{"compound": "a-InGaO (In:Ga = 1:2)", "system": "In atom (bonded to 6 O; to 5 O without the defect; 3.21 Å from the defect) at an O vacancy (charge 0; the missing O was bonded to 3 Ga; nearest metals Ga at 1.4 Å, Ga at 1.6 Å, Ga at 2.3 Å, In at 3.2 Å and In at 3.7 Å)", "method": "LAK on r2SCAN geometries", "remark": "such values missed their lab check, which had only other elements; a learned potential made the glass; includes a lasting rearrangement of the glass", "QCC C_Q for In-115 [MHz]": -274}
{"compound": "amorphous In-Zn oxide (In:Zn = 1:2)", "system": "In atom (bonded to 5 O; 3.93 Å from the defect) at an O vacancy (charge 0; the missing O was bonded to 2 In and 2 Zn; nearest metals In at 1.5 Å, Zn at 1.9 Å, Zn at 2.4 Å, In at 2.5 Å and Zn at 2.9 Å)", "method": "LAK on r2SCAN geometries", "remark": "such values missed their lab check, which had only other elements; a learned potential made the glass; includes a lasting rearrangement of the glass", "QCC C_Q for In-115 [MHz]": 102}
{"compound": "non-crystalline In–Ga–Zn oxide with [In]:[Ga]:[Zn] = 3:2:1", "system": "In atom (bonded to 5 O; 3.09 Å from the defect) at an O vacancy (charge +2; the missing O was bonded to 1 In, 1 Ga and 1 Zn; nearest metals Ga at 2.2 Å, In at 2.5 Å, Zn at 2.6 Å, In at 3.1 Å and Ga at 3.5 Å)", "method": "r2SCAN", "remark": "such values missed their lab check, which had only other elements; a learned potential made the glass", "QCC C_Q for In-115 [MHz]": -309, "ηQ": 0.39}
{"compound": "a-InZnO (In:Zn = 5:1)", "system": "In atom (bonded to 5 O; 3.72 Å from the defect) at interstitial H (charge -1; as a hydroxyl; nearest metals Zn at 2.2 Å, In at 2.3 Å, In at 2.6 Å, In at 2.8 Å and In at 3.4 Å)", "method": "r2SCAN", "remark": "such values missed their lab check, which had only other elements; a learned potential made the glass; it may ionize in a larger cell; metals trap two of the electrons, and in HSE06 such forms are almost never as stable as charge +1", "QCC C_Q for In-115 [MHz]": 258, "ηQ": 0.74}
{"compound": "amorphous In-Ga oxide (In:Ga = 3:1)", "system": "In atom (bonded to 5 O; 3.11 Å from the defect) at interstitial H (charge +1; as a hydroxyl; nearest metals In at 2.6 Å, Ga at 2.6 Å, Ga at 2.7 Å, In at 2.9 Å and In at 2.9 Å)", "method": "r2SCAN", "remark": "such values missed their lab check, which had only other elements; a learned potential made the glass", "QCC C_Q for In-115 [MHz]": -95, "ηQ": 0.87}
{"compound": "non-crystalline In–Ga–Zn oxide with [In]:[Ga]:[Zn] = 4:1:1", "system": "In atom (with a share of the trapped electrons; neighbours O at 2.15, 2.16, 2.21, 2.21 and 2.32 Å; nearest metal In at 2.96 Å; 2.12 Å from the defect) at an O vacancy (charge 0; the missing O was bonded to 4 In; nearest metals In at 1.8 Å, In at 2.1 Å, In at 2.2 Å, In at 2.8 Å and In at 3.5 Å)", "method": "LAK on r2SCAN geometries", "remark": "such values missed their lab check, which had only other elements; a learned potential made the glass; includes a lasting rearrangement of the glass", "QCC C_Q for In-115 [MHz]": -198, "ηQ": 0.34}
{"compound": "amorphous In-Ga oxide (In:Ga = 1:1)", "system": "In atom (bonded to 6 O; 3.47 Å from the defect) at an O vacancy holding one H (charge -1; as H on metal; the missing O was bonded to 2 In and 1 Ga; nearest metals Ga at 1.9 Å, In at 2.3 Å, In at 2.5 Å, In at 3.6 Å and Ga at 3.7 Å)", "method": "r2SCAN", "remark": "such values missed their lab check, which had only other elements; a learned potential made the glass; it may ionize in a larger cell; metals trap two of the electrons, and in HSE06 such forms are almost never as stable as charge +1", "QCC C_Q for In-115 [MHz]": 189, "ηQ": 0.64}
{"compound": "non-crystalline In–Ga–Zn oxide with [In]:[Ga]:[Zn] = 10:1:1", "system": "In atom (bonded to 6 O at 2.12 to 2.19 Å), defect-free, melt-quenched sample 6", "method": "LAK on r2SCAN geometries", "remark": "such values missed their lab check, which had only other elements; a learned potential made the glass", "QCC C_Q for In-115 [MHz]": 86}
{"compound": "amorphous In-Ga-Zn oxide (In:Ga:Zn = 3:1:1)", "system": "In atom (bonded to 6 O at 2.12 to 2.53 Å), defect-free, quenched sample 7", "method": "r2SCAN with semicore states", "remark": "such values missed their lab check, which had only other elements; a learned potential made the glass", "QCC C_Q for In-115 [MHz]": 222}
{"compound": "non-crystalline In–Ga–Zn oxide with [In]:[Ga]:[Zn] = 1:3:2", "system": "In atom (bonded to 5 O; 2.65 Å from the defect) at interstitial H (charge -1; as a hydroxyl; nearest metals Zn at 2.4 Å, Ga at 2.4 Å, In at 2.7 Å, Zn at 2.8 Å and Zn at 2.8 Å)", "method": "HSE06 on r2SCAN geometries", "remark": "such values missed their lab check, which had only other elements; a learned potential made the glass; metals trap two of the electrons, and in HSE06 such forms are almost never as stable as charge +1", "QCC C_Q for In-115 [MHz]": -286}
{"compound": "non-crystalline In–Ga–Zn oxide with [In]:[Ga]:[Zn] = 2:3:1", "system": "In atom (with a share of the trapped electrons; neighbours O at 2.12, 2.23, 2.36 and 2.37 Å; nearest metal Zn at 2.66 Å; 3.88 Å from the defect) at an O vacancy with one H 6.0 Å away (charge -1; as H on metal; the missing O was bonded to 1 In and 2 Ga; the metals nearest to the vacant site are In at 2.0 Å, Zn at 2.3 Å, Ga at 2.5 Å, Ga at 3.0 Å and In at 3.1 Å)", "method": "HSE06 on r2SCAN geometries", "remark": "such values missed their lab check, which had only other elements; a learned potential made the glass; it may ionize in a larger cell; metals trap two of the electrons, and in HSE06 such forms are almost never as stable as charge +1", "QCC C_Q for In-115 [MHz]": -242, "ηQ": 0.62}
{"compound": "a-InZnO (In:Zn = 2:1)", "system": "In atom (bonded to 5 O at 2.08 to 2.18 Å), defect-free, melt-quenched sample 6", "method": "r2SCAN with semicore states", "remark": "such values missed their lab check, which had only other elements; a learned potential made the glass", "QCC C_Q for In-115 [MHz]": -159}
{"compound": "a-InGaO (In:Ga = 2:1)", "system": "In atom (bonded to 6 O; to 5 O without the defect; 2.71 Å from the defect) at interstitial H (charge +1; as a hydroxyl; nearest metals In at 2.5 Å, In at 2.6 Å, In at 2.7 Å, In at 2.7 Å and Ga at 3.2 Å)", "method": "r2SCAN", "remark": "such values missed their lab check, which had only other elements; a learned potential made the glass", "QCC C_Q for In-115 [MHz]": 188, "ηQ": 0.80}
{"compound": "amorphous InGaZnO4 cooled from the melt at 3 K/ps", "system": "In atom (bonded to 5 O and 1 H; to 6 O without the defect; 1.96 Å from the defect) at an O vacancy with one H 4.4 Å away (charge +1; as H on metal; the missing O was bonded to 2 Ga and 1 Zn; the metals nearest to the vacant site are Ga at 1.8 Å, Ga at 2.0 Å, Zn at 2.7 Å, Zn at 2.9 Å and Zn at 3.2 Å)", "method": "HSE06 on r2SCAN geometries", "remark": "such values missed their lab check, which had only other elements; a learned potential made the glass", "QCC C_Q for In-115 [MHz]": -161}
{"compound": "amorphous In-Zn oxide (In:Zn = 1:3)", "system": "In atom (bonded to 5 O; to 6 O without the defect; 2.65 Å from the defect) at an O vacancy holding two H (charge +2; as one H on metal and a hydroxyl; the missing O was bonded to 3 In and 1 Zn; nearest metals Zn at 1.7 Å, In at 2.0 Å, In at 2.6 Å, In at 3.0 Å and In at 3.6 Å)", "method": "HSE06 on r2SCAN geometries", "remark": "such values missed their lab check, which had only other elements; a learned potential made the glass; the sign means little, as η is near 1", "QCC C_Q for In-115 [MHz]": 201}
{"compound": "In2O3 in the amorphous phase", "system": "In atom (bonded to 6 O; 3.68 Å from the defect) at an O vacancy with one H 2.8 Å away (charge -1; as H on metal; the missing O was bonded to 4 In; the metals nearest to the vacant site are In at 1.8 Å, In at 2.1 Å, In at 2.1 Å, In at 2.6 Å and In at 3.7 Å)", "method": "HSE06 on r2SCAN geometries", "remark": "such values missed their lab check, which had only other elements; a learned potential made the glass; it may ionize in a larger cell; metals trap two of the electrons, and in HSE06 such forms are almost never as stable as charge +1", "QCC C_Q for In-115 [MHz]": 304}